Calculated properties

r²SCAN gives B1 C1 Co2 La1 (space group Cmcm) a field gradient Vzz (La) of -14.4 ×10²¹ V/m², a field gradient's asymmetry (La) of 0.47, a quadrupole coupling size (La) of 71.7 MHz, a highest NQR line (La) of 15.0 MHz, a field gradient Vzz (Co) of 2.66 ×10²¹ V/m² and a field gradient's asymmetry (Co) of 0.53.

r²SCAN gives Cr1 Mn1 Si2 Y1 (space group I4̄m2) a field gradient Vzz (Mn) of 2.60 ×10²¹ V/m², a field gradient's asymmetry (Mn) of 0.00, a quadrupole coupling size (Mn) of 20.7 MHz, a highest NQR line (Mn) of 6.22 MHz, a field gradient Vzz (Si) of 2.12 ×10²¹ V/m² and a field gradient's asymmetry (Si) of 0.44.

r²SCAN gives Sc2MnCo5B2 (space group P4/mbm) a field gradient Vzz (Sc) of 3.01 ×10²¹ V/m², a field gradient's asymmetry (Sc) of 0.83, a quadrupole coupling size (Sc) of 16.0 MHz, a highest NQR line (Sc) of 3.17 MHz, a field gradient Vzz (Mn) of -0.70 ×10²¹ V/m² and a field gradient's asymmetry (Mn) of 0.58.

r²SCAN gives LaCu4P3 (space group P4/mmm) a field gradient Vzz (La) of 3.46 ×10²¹ V/m², a field gradient's asymmetry (La) of 0.00, a quadrupole coupling size (La) of 17.2 MHz, a highest NQR line (La) of 3.69 MHz, a field gradient Vzz (Cu) of -1.77 ×10²¹ V/m² and a field gradient's asymmetry (Cu) of 0.59.

r2SCAN+U+rVV10 predicts that BaMnIn2I6 (space group R3) has a field gradient Vzz (Ba) of 3.49 ×10²¹ V/m², a field gradient's asymmetry (Ba) of 0.00, a quadrupole coupling size (Ba) of 19.9 MHz, a highest NQR line (Ba) of 9.95 MHz, a field gradient Vzz (Mn) of 0.135 ×10²¹ V/m² and a field gradient's asymmetry (Mn) of 0.00.

r²SCAN gives Ag1 Au2 Zn2 (space group C2/m) a field gradient Vzz (Ag) of 6.84 ×10²¹ V/m², a field gradient's asymmetry (Ag) of 0.22, a field gradient Vzz (Zn) of -1.23 ×10²¹ V/m², a field gradient's asymmetry (Zn) of 0.84, a quadrupole coupling size (Zn) of 3.63 MHz and a highest NQR line (Zn) of 0.986 MHz.

r²SCAN predicts that SrSi2O5 (space group Cmce) has a field gradient Vzz (Sr) of 2.60 ×10²¹ V/m², a field gradient's asymmetry (Sr) of 0.51, a quadrupole coupling size (Sr) of 19.2 MHz and a highest NQR line (Sr) of 3.13 MHz.

r²SCAN predicts that B3 Ba4 K1 N6 (space group Im3̄m) has a field gradient Vzz (K) of 0.00 ×10²¹ V/m², a field gradient Vzz (Ba) of -6.76 ×10²¹ V/m², a field gradient's asymmetry (Ba) of 0.00, a quadrupole coupling size (Ba) of 38.5 MHz, a highest NQR line (Ba) of 19.3 MHz and a field gradient Vzz (B) of -3.55 ×10²¹ V/m².

r²SCAN predicts that Fe2 Ga5 Hf4 (space group P2/m) has a field gradient Vzz (Fe) of -4.39 ×10²¹ V/m² and a field gradient's asymmetry (Fe) of 0.24.

r²SCAN predicts that As1 Se2 Si1 Y4 (space group P2/m) has a field gradient Vzz (Si) of 0.25 ×10²¹ V/m², a field gradient's asymmetry (Si) of 0.66, a field gradient Vzz (As) of 1.41 ×10²¹ V/m², a field gradient's asymmetry (As) of 0.35, a quadrupole coupling size (As) of 10.6 MHz and a highest NQR line (As) of 5.43 MHz.

r2SCAN+rVV10 gives Ag2 Se4 Ta1 (space group P4̄2m) a field gradient Vzz (Se) of -14.2 ×10²¹ V/m² and a field gradient's asymmetry (Se) of 0.62.

r²SCAN predicts that Mo1 Ni2 Rh1 (space group Pmmn) has a field gradient Vzz (Mo) of 2.42 ×10²¹ V/m², a field gradient's asymmetry (Mo) of 0.88, a quadrupole coupling size (Mo) of 1.29 MHz, a highest NQR line (Mo) of 0.347 MHz, a field gradient Vzz (Ni) of 1.33 ×10²¹ V/m² and a field gradient's asymmetry (Ni) of 0.51.

r²SCAN gives Mg8Ag6Al (space group R-3) a field gradient Vzz (Ag) of -3.06 ×10²¹ V/m², a field gradient's asymmetry (Ag) of 0.29, a field gradient Vzz (Al) of 3.28 ×10²¹ V/m², a field gradient's asymmetry (Al) of 0.00, a quadrupole coupling size (Al) of 11.6 MHz and a highest NQR line (Al) of 3.49 MHz.

r²SCAN gives Al4 Ni1 Pt1 Sr2 (space group Amm2) a field gradient Vzz (Ni) of 1.88 ×10²¹ V/m², a field gradient's asymmetry (Ni) of 0.99, a quadrupole coupling size (Ni) of 7.35 MHz and a highest NQR line (Ni) of 4.24 MHz.

r2SCAN+rVV10 gives Ag2 Ca1 Si1 Te4 (space group I222) a field gradient Vzz (Si) of 0.61 ×10²¹ V/m², a field gradient's asymmetry (Si) of 0.53, a field gradient Vzz (Te) of 40.3 ×10²¹ V/m² and a field gradient's asymmetry (Te) of 0.53.

r²SCAN predicts that Cu3 Pd2 Y1 (space group P6/mmm) has a field gradient Vzz (Cu) of 4.92 ×10²¹ V/m², a field gradient's asymmetry (Cu) of 0.52, a quadrupole coupling size (Cu) of 26.2 MHz and a highest NQR line (Cu) of 13.7 MHz.